Simulation summary

Within rev-vdW-DF2, Co/Si-terminated CoSi(100) with one Co atom 0.1 Å below the surface replaced by Ti (remark: this method missed its lab check on pure metals; the clean slab may be magnetic) is found to have a substitution energy (Ti taken from solid Ti, Co returned to ferromagnetic solid Co) of 0.37 eV.

Within RPBE on rescaled rev-vdW-DF2 geometries, one P solute atom at a substitutional site 3.4 Å under the FM Ni(100) surface (remark: the same calculation in rev-vdW-DF2 missed its lab check on pure metals) is found to have a substitution energy (P taken from gaseous PH3 minus 3/2 H2, Ni returned to ferromagnetic solid Ni) of -0.68 eV and a segregation energy (from the like site 5.2 Å deep, negative if this site is favored) of 0.03 eV.